Simulation summary

We ran r2SCAN ΔSCF on r2SCAN+rVV10 geometries on a C atom (in C2H5; bonded to 2 H and C, and to Ti of the surface) of the adsorbed product of the step GaEt3 → GaEt2* + Et* on clean TiN(100) slab (coverage 0.86 per nm²) (remark: its lab check passed, but had no case like this; the product may have lower forms) and found that its BE(C 1s) relative to the Fermi edge with single-line experimental calibration is 283.29 eV. When a C atom (in C4H10AlO; bonded to 3 H and C) of reacted AlMe2(OiPr) (split into C4H10AlO (on Cu and O) and CH3 (on O)) on clean Cu2O(111) slab (coverage 0.81 per nm²) is calculated with HSE06 ΔSCF on r2SCAN+rVV10 geometries (remark: its lab check passed, but had no case like this; another termination may be more stable; the surface is metastable, as it has a lower form; includes a rearrangement of the slab; other products may be lower), the C 1s binding energy (referenced to the vacuum level of the adsorbate-free surface, calibrated to one measured line) is 290.19 eV. When a C atom (bonded to O and Mo, and to O of the surface) of intact adsorbed Mo(CO)6 on hydroxylated wurtzite ZnO(0001) with a bridging OH density of 5.6 × 10¹⁴ cm⁻² (coverage 0.92 per nm²) is calculated with r2SCAN ΔSCF on r2SCAN+rVV10 geometries (remark: its lab check passed, but had no case like this; the slab has an unscreened polarization field; the slab's own field lowers the top's lines by roughly 0.2 eV against the substrate's; a bond of the surface opens; less sure, as electrons probably drifted into a level that the hole pulls down), the C 1s binding energy (referenced to the vacuum level of the adsorbate-free surface, calibrated to one measured line) is 289.71 eV. When a C atom (bonded to 3 H and C; one of 2 alike) of intact adsorbed ZnEt2 on adsorbate-free (100) surface of Si0.5Ge0.5 with p(2×2)-ordered tilted dimers (coverage 0.82 per nm²) is calculated with PBEsol ΔSCF on r2SCAN+rVV10 geometries (remark: its lab check passed, but had no case like this; one random arrangement of the alloy; at best metastable, as a reacted form is lower), the C 1s binding energy (referenced to the vacuum level of the adsorbate-free surface, calibrated to one measured line) is 288.92 eV. We ran HSE06 ΔSCF on r2SCAN+rVV10 geometries on a C atom (in C5H9N2, which has no bond to the surface; bonded to H and 2 N) of reacted 1,3-dimethylimidazol-2-ylidene (turned into C5H9N2 (with H from the slab, with no bond to the surface)) on OSiMe3- and OH-terminated amorphous SiO2 (2.1 and 2.1 per nm², respectively) (coverage 0.69 per nm²) (remark: its lab check passed, but had no case like this; one small patch, and a learned potential made the glass; the surface is metastable, as it has a lower form; other products may be lower) and found that its C 1s binding energy (referenced to the vacuum level of the adsorbate-free surface, calibrated to one measured line) is 292.45 eV. We ran r2SCAN ΔSCF on r2SCAN+rVV10 geometries on a C atom (bonded to H and 2 C, and to 3 W of the surface; one of 2 alike) of intact adsorbed MgCp2 on clean W(110) (coverage 0.88 per nm²) (remark: its lab check passed, but had no case like this; partly dissociated, with a bond stretched by over 18%) and found that its BE(C 1s) relative to the Fermi edge with single-line experimental calibration is 284.69 eV. We ran PBEsol ΔSCF on r2SCAN+rVV10 geometries on a C atom (in C12H9Co2O6; bonded to O and Co; C-O 1.14 Å, C-Co 1.77 Å; one of 3 alike) of reacted dicobalt hexacarbonyl tert-butylacetylene (split into C12H9Co2O6 (on N and Si) and H (on N)) on bare β-Si3N4(0001) (coverage 0.67 per nm²) (remark: its lab check passed, but had no case like this; the surface is metastable, as it has a lower form; other products may be lower; less sure, as electrons probably drifted into a level that the hole pulls down) and found that its C 1s binding energy (referenced to the vacuum level of the adsorbate-free surface, calibrated to one measured line) is 292.08 eV. When a C atom (bonded to H and 2 C, and to Mo of the surface; one of 2 alike) of intact adsorbed CoCp2 on clean Mo(110) (coverage 0.89 per nm²) is calculated with PBEsol ΔSCF on r2SCAN+rVV10 geometries (remark: its lab check passed, but had no case like this; partly dissociated, with a bond stretched by over 18%), the BE(C 1s) relative to the Fermi edge with single-line experimental calibration is 283.82 eV.